Na2MnSnSe4 (space group P-4), neutral Na vacancy (site 1 of 2), 32-atom cell
functional: LDA
net spin magnetic moment per cell: 1 μ_B
maximum spin magnetic moment on a single atom: 4.629 μ_B

In2B5N7 (space group Cm), substitutional Cd impurity at the In site (Cd_In) (site 2 of 2), 16.7% Cd-doped
functional: TASK
remark: doubtful
net spin magnetic moment per cell: 0.333 μ_B
maximum spin magnetic moment on a single atom: 0.049 μ_B